Simulation summary

1. amorphous InGaZnO4 of low density (4.75 g/cm³), O atom (neighbours Zn at 1.91 Å (which has 3 O), In at 2.10 Å (5 O), In at 2.10 Å (4 O); 2.87 Å from the defect) at an O vacancy (charge 0; the missing O was bonded to 2 In, 1 Ga and 1 Zn; nearest metals Zn at 1.8 Å, Ga at 1.9 Å, In at 2.6 Å, In at 2.6 Å and Ga at 3.3 Å): HSE06 ΔSCF on r2SCAN geometries (remark: not checked against measurements; a learned potential made the glass) core-level O 1s binding-energy shift (relative to its element's mean in the defect-free film) 0.19 eV